Simulation summary

We ran HSE06 on r2SCAN geometries on an O atom (neighbours Ga at 1.88 Å (which has 4 O), Zn at 1.98 Å (4 O), Zn at 2.05 Å (3 O), In at 2.42 Å (5 O); 2.87 Å from the defect) at an O vacancy (charge +1; the missing O was bonded to 1 In and 3 Zn; nearest metals Zn at 1.9 Å, Zn at 2.1 Å, In at 2.1 Å, Zn at 2.5 Å and Ga at 3.3 Å) in amorphous InGaZnO4 (remark: not checked against measurements; a learned potential made the glass; it may ionize in a larger cell; this form is never the stable one in HSE06) and found that its ¹⁷O isotropic hfcc is -150 MHz, its smallest-magnitude principal component of the oxygen-17 hyperfine interaction is -141 MHz, its ¹⁷O hyperfine coupling A_yy (intermediate-magnitude principal value) is -142 MHz and its largest-magnitude principal value of the ¹⁷O hyperfine tensor is -167 MHz.